{"formula": "rhombohedral CdPbSeTe", "sg": "#160", "case": "(10-10) plane strained biaxially by +1.2%", "xc": "HSE06@PBE", "calculated band gap [eV]": 0.4}
{"formula": "monoclinic W4NbGe3Si7", "sg": "#8", "xc": "PET-OMat-S (machine-learned potential)", "remark": "without LO-TO splitting", "top optical phonon [cm⁻¹]": 386}
{"formula": "Sn3S2Se4", "case": "sheet, +0.8% in-plane biaxial strain", "xc": "DFT-HSE06", "remark": "doubtful", "ionization potential [eV]": 6.6}
{"formula": "trigonal Al3AsSb2", "sg": "#156", "xc": "TASK", "calculated band gap [eV]": 1.4}
{"formula": "orthorhombic SeMoO6", "sg": "#38", "xc": "revTPSS", "remark": "doubtful: it includes the strain energy of another functional's geometry", "energy of formation [eV per atom]": -0.9}
{"formula": "cubic perovskite PaBaO3", "xc": "MACE-MPA-0 (machine-learned potential)", "shear modulus (Hill average) [GPa]": 51.60, "Young's modulus (Hill average) [GPa]": 132.8, "elastic constant C11 [GPa]": 193.3, "elastic constant C12 [GPa]": 58.76, "elastic constant C44 [GPa]": 43.17, "Poisson's ratio (Hill average)": 0.286}
{"formula": "rock-salt NaBr", "case": "(001) plane strained biaxially by +4.5%", "xc": "DFT-HSE06", "calculated band gap [eV]": 5.2, "measured": "unstrained NaBr (NaCl structure, Fm-3m): band gap = 7.5 eV (approximate value)"}
{"formula": "perovskite AlTi3C", "xc": "WC", "energy of formation [eV per atom]": -0.7}
{"formula": "monoclinic CuP2VSe6", "sg": "#5", "xc": "rev-vdW-DF2", "energy of formation [eV per atom]": -0.2}
{"formula": "trigonal Ge2SbAsTe5", "sg": "#156", "case": "+1.5% biaxial strain parallel to (0001), zero out-of-plane strain", "xc": "rev-vdW-DF2", "calculated smallest direct gap [eV]": 0.384}
{"formula": "WTi2VSi4", "sg": "Pmm2", "xc": "DFT-PBEsol", "remark": "doubtful: it includes the strain energy of another functional's geometry", "energy of formation [eV per atom]": -0.4}
{"formula": "In6TeS5", "case": "sheet, +0.75% uniaxial strain along the shortest lattice vector", "xc": "r2SCAN+rVV10", "remark": "doubtful", "electron affinity [eV]": 4.2}
{"formula": "ordered GeS0.5Se0.5", "case": "sheet, uniaxial strain of +4% parallel to the shortest primitive vector, no Poisson relaxation", "xc": "DFT-PBEsol", "remark": "without LO-TO splitting", "top optical phonon [cm⁻¹]": 321}
{"formula": "rhombohedral intermetallic PdCoNi6", "sg": "#166", "case": "at p = 20 GPa", "xc": "PET-OMat-S (machine-learned potential)", "volume [Å³ per atom]": 11}
{"formula": "monoclinic Al6PAs3Sb2", "sg": "#8", "xc": "PET-OMAD-S (machine-learned potential)", "energy of formation [eV per atom]": -0.3}
{"formula": "indium selenide InSe", "case": "sheet, +1% in-plane biaxial strain", "xc": "DFT-PBE", "remark": "without LO-TO splitting", "top optical phonon [cm⁻¹]": 214}